Simulation summary

CaRh(OH)Te₂ (P3m1) was studied in r²SCAN+rVV10, where its bulk modulus B equals 64 GPa.